Within r2SCAN meta-GGA, Cd4Ge3SiP8 [P-4] is found to have an acceptor ionisation energy in the hydrogen-like model of 25.5 meV, a hydrogenic acceptor radius of 21.4 Å, an ionisation energy of a hydrogen-like donor of 11.9 meV, a donor Bohr radius of 46.8 Å and a static permittivity ε_s in the screened Coulomb potential of a point charge of 12.9.
HgIn2S4 [Fd-3m] was studied in r2SCAN meta-GGA, where its acceptor ionisation energy in the hydrogen-like model equals 64.48 meV, its hydrogenic acceptor radius equals 6.2 Å, its ionisation energy of a hydrogen-like donor equals 4.1 meV, its donor Bohr radius equals 97.7 Å and its static permittivity ε_s in the screened Coulomb potential of a point charge equals 18.0.
ScIn3S6 [R3] was studied in DFT (PBEsol), where its acceptor ionisation energy in the hydrogen-like model equals 34.87 meV, its hydrogenic acceptor radius equals 9.6 Å and its static permittivity ε_s in the screened Coulomb potential of a point charge equals 21.3.
Within r2SCAN meta-GGA, CdSeS [P213] is found to have an acceptor ionisation energy in the hydrogen-like model of 44.2 meV, a hydrogenic acceptor radius of 11.5 Å, an ionisation energy of a hydrogen-like donor of 40.1 meV, a donor Bohr radius of 12.6 Å and a static permittivity ε_s in the screened Coulomb potential of a point charge of 14.4.
MgIn2Se2S2 [Imma] was studied in r2SCAN+rVV10, where its acceptor ionisation energy in the hydrogen-like model equals 99.5 meV, its hydrogenic acceptor radius equals 5.1 Å, its ionisation energy of a hydrogen-like donor equals 8.9 meV, its donor Bohr radius equals 57.9 Å and its static permittivity ε_s in the screened Coulomb potential of a point charge equals 13.9.
Within r2SCAN meta-GGA, NaGaSe2 [I4/mcm] is found to have an acceptor ionisation energy in the hydrogen-like model of 75.48 meV, a hydrogenic acceptor radius of 7.2 Å, an ionisation energy of a hydrogen-like donor of 34.42 meV, a donor Bohr radius of 15.6 Å and a static permittivity ε_s in the screened Coulomb potential of a point charge of 13.6.
Within r2SCAN+rVV10, In2SeS [P3m1] is found to have an acceptor ionisation energy in the hydrogen-like model of 113.6 meV, a hydrogenic acceptor radius of 7.0 Å, an ionisation energy of a hydrogen-like donor of 35.1 meV, a donor Bohr radius of 22.2 Å and a static permittivity ε_s in the screened Coulomb potential of a point charge of 9.3.
YInS2 [R-3m] was studied in r2SCAN+rVV10, where its acceptor ionisation energy in the hydrogen-like model equals 4.9 meV, its hydrogenic acceptor radius equals 41.2 Å, its ionisation energy of a hydrogen-like donor equals 20.4 meV, its donor Bohr radius equals 10.2 Å and its static permittivity ε_s in the screened Coulomb potential of a point charge equals 35.5.
As2Se2S [C2/m] was studied in r2SCAN+rVV10, where its acceptor ionisation energy in the hydrogen-like model equals 5.1 meV, its hydrogenic acceptor radius equals 32.3 Å, its ionisation energy of a hydrogen-like donor equals 2.4 meV, its donor Bohr radius equals 69.3 Å and its static permittivity ε_s in the screened Coulomb potential of a point charge equals 48.7.